ordered Cs0.5Rb3.5AsI [Pm, monoclinic]
functional: MS-PBEl
remark: doubtful: it includes the strain energy of another functional's geometry
ΔE_mix vs. R-3m Cs4AsI and R-3m Rb4AsI: 5.895 meV/atom

Cs2Rb2AsI [Cm, monoclinic]
functional: HSE06
remark: doubtful: it includes the strain energy of another functional's geometry
ΔE_mix vs. R-3m Cs4AsI and R-3m Rb4AsI: 4.017 meV/atom